Computed values

amorphous InGaZnO4 of low density (4.75 g/cm³), O atom (bonded to 1 Ga and 2 Zn; 2.62 Å from the defect) at an O vacancy (charge +2; the missing O was bonded to 2 In and 2 Zn; nearest metals Zn at 1.9 Å, Zn at 2.3 Å, In at 2.3 Å, In at 3.0 Å and Zn at 3.3 Å) / HSE06 on r2SCAN geometries (remark: such values missed their lab check; a learned potential made the glass; the structure isn't a minimum in HSE06; includes a lasting rearrangement of the glass) / C_Q(¹⁷O): 5.72 MHz